r2SCAN gives CaNb2O4 (space group Pbcm) a B0 of 167 GPa.
r2SCAN gives Ca3Pd3Al8 (space group C2/m, monoclinic) a B0 of 84 GPa.
r2SCAN predicts that Sr4AgGa3 (space group Pmm2, orthorhombic) has a B0 of 31 GPa.
r2SCAN predicts that Ca3YGa4 (space group P4/mmm, tetragonal) has a B0 of 47 GPa.
r2SCAN+rVV10 predicts that Sn3BiAs4 (space group Cmmm, orthorhombic) has a B0 of 74 GPa.
r2SCAN predicts that RuGe (space group Pnma, orthorhombic) has a B0 of 201 GPa.
r2SCAN+U gives Ca2Fe2Si5O14(OH) (space group P-1, triclinic) a B0 of 101 GPa.
r2SCAN gives Sc5Pt4Au (space group P4/mmm, tetragonal) a B0 of 143 GPa.